Computed values

- amorphous SiO2 with 4.1 OH per nm², reaction O-H* + Hf(MeCp)2Me(OMe) → O-Hf(MeCp)2Me* + MeOH (Hf(MeCp)2Me(OMe) = methoxo(methyl)bis(methylcyclopentadienyl)hafnium) at a full inhibitor layer of bis(dimethylamino)dimethylsilane (bound by SiMe2(NMe2)2 + H* → SiC4H12N* + C2H7N; 2.1 per nm²), 1.45 nm² cell: optB88-vdW//r2SCAN+rVV10 (remark: not checked against measurements; one patch of a glass that a learned potential made; the slab has a lower form) apparent barrier (transition state vs. separated reactants) 0.31 eV, activation barrier from the adsorbed state 1.59 eV, increase in TS energy caused by the inhibitor, relative to the uninhibited surface, each at its best site 1.47 eV, adsorbed-product state energy with respect to the isolated reactants 0.31 eV, overall reaction energy, separated reactants to separated products 0.65 eV
- amorphous HfO2 with 6.7×10¹⁴ OH/cm², reaction Hf(NMe2)4 → HfC8H24N4(H)* (in which the surface's O-H bond parts, with what it took from the surface in brackets; Hf(NMe2)4 = tetrakis(dimethylamido)hafnium) at a full inhibitor layer of iodoethane (bound by EtI → C2H5* + I*; 1.7 per nm²), simulation cell cross-section 1.19 nm²: rev-vdW-DF2//r2SCAN+rVV10 (remark: not checked against measurements; from a constrained structure, not a true saddle; one patch of a glass that a learned potential made; other bonds change too) apparent barrier (transition state vs. separated reactants) -0.90 eV, increase in TS energy caused by the inhibitor, relative to the uninhibited surface, each at its best site 0.98 eV
- clean Cu(111) surface, reaction Ru(EtCp)2 → C14H17Ru* + H* (by C-H scission; Ru(EtCp)2 = bis(ethylcyclopentadienyl)ruthenium) at a full inhibitor layer of trichloro(propyl)silane (bound by Si(nPr)Cl3 → SiC3H7Cl2* + Cl*; 2.0 per nm²), less one molecule per cell,, simulation cell cross-section 1.48 nm²: rev-vdW-DF2//r2SCAN+rVV10 (remark: not checked against measurements; an unconfirmed saddle; the inhibitors move aside, over an unknown barrier) apparent barrier (transition state vs. separated reactants) 0.30 eV, activation barrier from the adsorbed state 1.37 eV, increase in TS energy caused by the inhibitor, relative to the uninhibited surface, each at its best site -0.04 eV
- amorphous Al2O3 with 7.2 OH per nm², reaction Mo(MeCp)(CO)2(NO) → Mo(MeCp)(CO)(NO)* + CO (Mo(MeCp)(CO)2(NO) = dicarbonyl(methylcyclopentadienyl)(nitrosyl)molybdenum) at a full inhibitor layer of acetylacetone (enol) (bound by Hacac + OH* → C5H7O2* + H2O; 3.6 per nm²), 1.11 nm² cell: rev-vdW-DF2//r2SCAN+rVV10 (remark: not checked against measurements; a surface atom is drawn up, over an unknown barrier; an unconfirmed saddle; one patch of a glass that a learned potential made; the slab has a lower form) apparent barrier (transition state vs. separated reactants) 2.00 eV, activation barrier from the adsorbed state 2.54 eV, increase in TS energy caused by the inhibitor, relative to the uninhibited surface, each at its best site 1.65 eV
- amorphous Si3N4 with 4.3 NH2 and 4.3 NH per nm², reaction N-H* + HfCl4 → N-HfCl3* + HCl at a full inhibitor layer of benzotriazole (bound by benzotriazole + NH2* → C6H4N3* + NH3; 3.4 per nm²), 1.16 nm² cell: r2SCAN+rVV10 (remark: not checked against measurements; from a constrained structure, not a true saddle; its edge-sharing tetrahedra may be unusually reactive; one patch of a glass that a learned potential made; the slab has a lower form) apparent barrier (transition state vs. separated reactants) 1.31 eV, activation barrier from the adsorbed state 1.97 eV, increase in TS energy caused by the inhibitor, relative to the uninhibited surface, each at its best site 2.60 eV
- amorphous Ta2O5 with 4.7×10¹⁴ OH/cm², reaction O-H* + Ru(tmm)(CO)3 → O-Ru(CO)3(tmm·H)* (Ru(tmm)(CO)3 = tricarbonyl(trimethylenemethane)ruthenium) at a full inhibitor layer of acetylacetone (enol) (bound by Hacac + OH* → C5H7O2* + H2O; 3.1 per nm²), less one molecule per cell,, simulation cell cross-section 1.27 nm²: optB88-vdW//r2SCAN+rVV10 (remark: not checked against measurements; one patch of a glass that a learned potential made; the slab has a lower form) apparent barrier (transition state vs. separated reactants) 0.14 eV, activation barrier from the adsorbed state 1.21 eV, increase in TS energy caused by the inhibitor, relative to the uninhibited surface, each at its best site 0.07 eV, adsorbed-product state energy with respect to the isolated reactants -0.75 eV
- clean W(110) surface, reaction Mo(NtBu)2(NMe2)2 → Mo(NtBu)2(NMe2)* + NMe2* (Mo(NtBu)2(NMe2)2 = bis(tert-butylimido)bis(dimethylamido)molybdenum) at a full inhibitor layer of aniline (bound by aniline → C6H6N* + ½ H2; 2.0 per nm²), less one molecule per cell,, simulation cell cross-section 1.48 nm²: optB88-vdW//r2SCAN+rVV10 (remark: not checked against measurements) apparent barrier (transition state vs. separated reactants) -1.82 eV, activation barrier from the adsorbed state 0.44 eV, increase in TS energy caused by the inhibitor, relative to the uninhibited surface, each at its best site 2.97 eV, adsorbed-product state energy with respect to the isolated reactants -2.84 eV
- clean Ru(0001) surface, reaction SiH(NMe2)3 → Si(NMe2)3* + H* (SiH(NMe2)3 = tris(dimethylamino)silane) at a full inhibitor layer of (dimethylamino)trimethylsilane (bound by SiMe3(NMe2) → SiC5H14N* + ½ H2; 1.9 per nm²), simulation cell cross-section 1.57 nm²: rev-vdW-DF2//r2SCAN+rVV10 (remark: not checked against measurements; from a constrained structure, not a true saddle; the inhibitors move aside, over an unknown barrier; the top may be a constrained point on the way into the layer) apparent barrier (transition state vs. separated reactants) 0.30 eV
- OH-terminated a-WO3 (4.1 OH/nm²) as a model for tungsten native oxide, reaction [C4H9S]* + MoCl5 → Cl* + [C4H9S]MoCl4 at a full inhibitor layer of butanethiol (bound by BuSH + OH* → C4H9S* + H2O; 4.1 per nm²), less one molecule per cell,, simulation cell cross-section 1.46 nm²: optB88-vdW//r2SCAN+rVV10 (remark: not checked against measurements; from a constrained structure, not a true saddle; one patch of a glass that a learned potential made) apparent barrier (transition state vs. separated reactants) -0.12 eV, activation barrier from the adsorbed state 1.44 eV
- bare TiN(100) surface, reaction Ru(chd)(CO)3 → Ru(chd)(CO)2* + CO* (Ru(chd)(CO)3 = tricarbonyl(1,3-cyclohexadiene)ruthenium) at a full inhibitor layer of butanal (bound by butanal → C4H7O* + ½ H2; 5.6 per nm²), simulation cell cross-section 1.78 nm²: r2SCAN+rVV10 (remark: not checked against measurements; a structure isn't fully relaxed; from a constrained structure, not a true saddle) apparent barrier (transition state vs. separated reactants) 4.75 eV, increase in TS energy caused by the inhibitor, relative to the uninhibited surface, each at its best site 5.68 eV
- bare Co(0001), reaction MoCl5 → MoCl4* + Cl* at a full inhibitor layer of (dimethylamino)trimethylsilane (bound by SiMe3(NMe2) → SiC5H14N* + ½ H2; 2.0 per nm²), 1.47 nm² cell: rev-vdW-DF2//r2SCAN+rVV10 (remark: not checked against measurements; an unconfirmed saddle; the inhibitors move aside, over an unknown barrier) apparent barrier (transition state vs. separated reactants) -3.69 eV, activation barrier from the adsorbed state 0.30 eV
- Ta3N5 in non-crystalline form, reaction Ta-N + H2O → Ta-OH + H-N of one molecule with one Ta-N bond, attack on the Ta of one TaN6 unit, at a 1.93 Å bond selected for a low-lying TS and product, leaving N shared by 2 Ta at an angle of 145°: rev-vdW-DF2 on r2SCAN+rVV10 geometries (remark: barely checked against measurements; a learned potential made the glass; other bonds change too; probably about 0.2 eV too low, to judge by coupled cluster on molecules; the search is unsure in glasses with a metal; the attacked bond doesn't fully break) saddle-point energy (isolated molecule + pristine glass taken as zero) -0.23 eV
- amorphous InGaZnO4 with 6.9×10¹⁴ OH/cm², reaction [C4H9S]* + Hf(NMe2)4 → NMe2* + [C4H9S]Hf(NMe2)3 (Hf(NMe2)4 = tetrakis(dimethylamido)hafnium) at a full inhibitor layer of butanethiol (bound by BuSH + OH* → C4H9S* + H2O; 5.2 per nm²), simulation cell cross-section 1.16 nm²: HSE06-D3(BJ)//r2SCAN+rVV10 (remark: not checked against measurements; a higher saddle may lie on the way; from a constrained structure, not a true saddle; one patch of a glass that a learned potential made; the slab has a lower form) apparent barrier (transition state vs. separated reactants) 1.86 eV, activation barrier from the adsorbed state 2.59 eV